DFT results

Compound  Symmetry  System  Functional  Remark  Result
trigonal Cd<sub>7</sub>ZnS<sub>6</sub>Se<sub>2</sub>  P3m1  neutral S monovacancy (site 6 of 6), 48-atom cell, chemical potentials of the pure elements  PET-MAD-S 1.6 (machine-learned potential)  -  formation energy 3.05 eV
orthorhombic Pt<sub>5</sub>Pd<sub>2</sub>Zn  Pbam  -  r²SCAN  -  lattice constant a 5.502 Å; lattice constant b 11.04 Å; lattice constant c 3.936 Å
rhombohedral Cs<sub>2</sub>Cu<sub>3</sub>SnF<sub>12</sub>  R-3m  neutral Cs monovacancy, 36 atoms per supercell  rMS-RPBEl  not the ground state; doubtful: the moment doesn't fit the electron count, so bands are partly filled on this k-mesh  net spin moment of the cell 6.556 μB; largest spin moment on one atom 0.842 μB
monoclinic BaIrO<sub>3</sub>  C2/c  La replacing Ba (10-fold site), 1 out of 6  PBEsol  -  density of states within about 0.4 eV of the Fermi level 0.576 states/eV per atom
tetragonal Pb<sub>2</sub>SeS  P4/mmm  Br replacing S, +0.75% equibiaxial strain parallel to (001), Br doping level 12.5%  PBEsol  -  computed gap between filled and empty levels 0.000 eV
rhombohedral HfZrVS<sub>6</sub>  R3  -  rVV10  -  density of states within about 0.2 eV of the Fermi level 0.546 states/eV per atom; spin polarisation near the Fermi level 97.14 %; shear modulus (Hill average) 23.86 GPa; Young's modulus (Hill average) 59.77 GPa; elastic constant C11 125.3 GPa; elastic constant C12 26.46 GPa
tetragonal ScZrRh<sub>6</sub>  P4/mmm  neutral Sc monovacancy, 32 atoms per supercell  r²SCAN  -  mean outward shift of the defect site's first shell of neighbours -0.089 Å; largest shift of a host atom 0.103 Å
orthorhombic ZrTi<sub>2</sub>SiO<sub>8</sub>  Cmmm  -  HSE06  -  formation energy -3.09 eV per atom
monoclinic ZrS<sub>2</sub>Br<sub>2</sub>  C2/m  sheet, layer count 3  rVV10  -  ionization energy 6.23 eV
monoclinic La<sub>2</sub>NiAgZn(001) surface  P2<sub>1</sub>/m  20.7 Å thin film  PBEsol  -  work function 3.04 eV
fcc Ir  Fm-3m  Pt substituting for Ir, 1 in 27  PBEsol  -  lattice constant a 3.836 Å; mean distance from the doped site to its 12 nearest neighbours 2.733 Å; change in volume per atom 0.254 %
orthorhombic MgHg<sub>4</sub>SeTe<sub>4</sub>(010) surface  Imm2  9.1 Å thin film  PBEsol  -  surface energy 0.22 J/m²
Cs2KMoCl6  Fm-3m  -  r²SCAN  doubtful  electron effective mass 1.99 electron masses
orthorhombic Mg<sub>2</sub>ScPd  Cmcm  Zn replacing Mg, 1 out of 12  r²SCAN  -  density of states within about 0.4 eV of the Fermi level 0.586 states/eV per atom
orthorhombic In<sub>7</sub>N<sub>2</sub>PAs<sub>4</sub>  Imm2  -  SevenNet-0 (machine-learned potential)  -  formation energy 0.00 eV per atom
rhombohedral BaSrBiSbO<sub>6</sub>  R3  -  AM05  -  computed widest gap near the Fermi level 2.093 eV; computed gap between filled and empty levels 2.093 eV
HfZrN2  P-6m2  Ti substituting for Hf, 1 in 9  r²SCAN  -  lattice constant a 3.149 Å; lattice constant c 5.446 Å; mean distance from the doped site to its 6 nearest neighbours 2.240 Å; change in volume per atom -0.806 %
trigonal Hf<sub>2</sub>CrN<sub>3</sub>  P-3m1  -  PBEsol  -  density of states within about 0.4 eV of the Fermi level 0.269 states/eV per atom; spin polarisation near the Fermi level -32.27 %; largest spin moment on one atom 1.831 μB
Sc7P3  P63mc  neutral Sc interstitial, 40-atom cell, Sc-rich  OFR2  doubtful: it includes the strain energy of another functional's geometry  formation energy 3.59 eV
trigonal ZnS  P3m1  Na replacing Zn (site 2 of 8), 1 out of 24  r²SCAN+D3(BJ)-ATM  -  substitution energy 1.35 eV
perovskite InCrO<sub>3</sub>(100) surface  -  10.7 Å thin film  HSE06  not the ground state  mean distance to the nearest neighbour 1.974 Å; distance between the film's outermost nuclei 9.712 Å; shortest distance between two atoms 1.857 Å
monoclinic InGa<sub>3</sub>N<sub>2</sub>Sb<sub>2</sub>(010) surface  Cm  3.8 Å thin film  r²SCAN+SOC  doubtful: it includes the strain energy of another functional's geometry  surface energy 0.21 J/m²
Ge3SiC  Cm  (010) surface, 5.5 Å film  optB88-vdW  doubtful: it includes the strain energy of another functional's geometry  surface energy 0.98 J/m²
HfRhPtIn  -  (100) film, thickness ~8 Å, Tl replacing the outermost In atoms  HSE06  -  density of states within about 0.2 eV of the Fermi level 0.496 states/eV per atom